2H-aluminum nitride, Ge_Al–V_Al, charge +1, spin 3/2, about Cs symmetry, nucleus: N with 3 Al at 1.88 to 1.89 Å, with the most spin, mean of 2 alike by r2SCAN on HSE06 geometries (remark: in a test radical the isotropic part was over 25% off the all-electron value) → ¹⁴N Fermi contact hyperfine constant 16.8 MHz, ¹⁴N anisotropic hyperfine constant b (A∥ = a + 2b) 12.1 MHz